Simulation summary

rhombohedral MgZnO2 (R-3m, rhombohedral) by PET-OMat-S (machine-learned potential) → volume 10 Å³/atom